| Compound | Space group | System | Functional | Remark | Result | experiment |
|---|---|---|---|---|---|---|
| alpha-NaNH2 | Fddd | interstitial H | the study of a defect (r2SCAN, against HSE06's band edges) | - | defect's formation energy in mid-gap, under the growth that favours it -0.01 eV | - |
| ZrVAs | I4/mmm | - | r2SCAN | - | density 7.14 g/cm³; energy above competing phases -78 meV/atom; cohesive energy 5.39 eV/atom; states at Fermi level 0.52 per eV per atom | - |
| YRhP | P213 | - | r2SCAN | - | magnetic moment 0.00 μB per atom | - |
| CsScF3 | R-3m | (11-20) surface | r2SCAN+rVV10 | - | surface energy 0.39 J/m² | - |
| NaNO2 | P21/c | - | r2SCAN | - | magnetic moment 0.00 μB per atom | - |
| magnesium-doped GaAs with a dopant concentration of 10^17.3 cm⁻³, annealed at 600 °C after growth at 770 °C, an anion share of 0.37 and a hydrogen partial pressure of 10^−4 bar | - | - | VASP (PBEsol) | in holes, at the solubility limit | log10 of the doping limit per cm³ 19.45 | - |
| NiCuBe2 | Fm-3m | - | r2SCAN | - | volume 9.1 Å³ per atom | - |
| CuGaSe2 containing 10^19 Mg atoms/cm³, grown at 400 °C, anion richness 1 (0 = anion-poor, 1 = anion-rich) and copper share 0.1 | - | - | VASP (PBEsol with hybrid band edges) | a lower limit | log10 of the solubility per cm³ 21.50 | - |
| Li4Sc5Po6Te4 | P-3m1 | - | r2SCAN+rVV10 | - | volume 27.7 Å³ per atom | - |
| LiTi2S4 | P3m1 | - | r2SCAN+rVV10 | - | barrier to sliding 1.05 meV/Å²; barrier to sliding, at the harder gap if there are two 1.05 meV/Å² | - |
| PbAsO3Cl | P-3 | - | HSE06+D3 | - | magnetic moment 0.00 μB per atom | - |
| VCr2B4 | Immm | hydrogen interstitial defect | r2SCAN | - | binding energy of one added H atom -0.86 eV; volume that one added H atom takes up 3.2 Å³; change of the cell's net moment with one H atom added 0.02 μB | - |
| H-Si(NH)-Si-CH3 surface dimer at ε = +0.5% | - | - | VASP (PBE, initial state) | - | N 1s shift -0.18 eV; Si 2p shift of the left atom 0.14 eV; Si 2p shift of the right atom -0.10 eV | - |
| KCu5S3 | Cmcm | - | r2SCAN | - | magnetic moment 0.00 μB per atom | - |
| Hf8P9Se7 | P4mm | - | r2SCAN+rVV10 | - | magnetic moment 0.00 μB per atom | - |
| α-LiGaO2 | R-3m | - | r2SCAN+rVV10 | - | density 5.18 g/cm³; energy above competing phases 18 meV/atom; cohesive energy 4.82 eV/atom | LiGaO2 (orthorhombic, class 2mm, Pna21): density 4.19 g/cm³ |